Simulation summary

With GGA-PBEsol, we obtain for InGaAlN3 (space group Imm2, #44) (+3.6% biaxial strain in the (001) plane) a longest N bond length in the first coordination shell of 2.149 Å and an εzz (z normal to the (001) plane) of -4.584 %.